First-principles data

Crystal & System & Functional & Remark & Electric quadrupole coupling constant C_Q of the ²H nucleus [MHz] & EFG asymmetry parameter η \\
\hline
InGaZnO₄ in a low-density amorphous state at 4.75 g/cm³ & H atom (neighbours In at 1.83 Å (which has 4 O), In at 2.16 Å (4 O), In at 2.21 Å (5 O); nearest O at 2.55 and 2.81 Å) at an O vacancy holding one H (charge +1; as H on metal; the missing O was bonded to 3 In; nearest metals In at 1.9 Å, In at 2.1 Å, In at 2.1 Å, Zn at 3.2 Å and Zn at 3.4 Å) & LAK on r2SCAN geometries & such values missed their lab check, which had only other elements; a learned potential made the glass & 0.048 & 0.67 \\